Calculations on ordered Si0.5Ge0.5 (R3m, no. 160) with DFT (PBEsol) yield a calculated direct gap Eg,dir of 0.736 eV.